(010)-oriented Sr3RuC4 surface in C2/m, 5.6 Å thin film / r2SCAN meta-GGA / density of states within about 0.2 eV of the Fermi energy 0.457 states/eV per atom
Sc3HfPd4 in R-3m / mTASK / density of states within about 0.2 eV of the Fermi energy 0.542 states/eV per atom
(110)-oriented Hf2ZrC3 surface in I4/mmm, 6.9 Å thin film / r2SCAN meta-GGA / density of states within about 0.2 eV of the Fermi energy 0.147 states/eV per atom
(110)-oriented TiV2Ir surface in Ama2, 3.9 Å thin film / vdW-DF-C09 / density of states within about 0.2 eV of the Fermi energy 1.311 states/eV per atom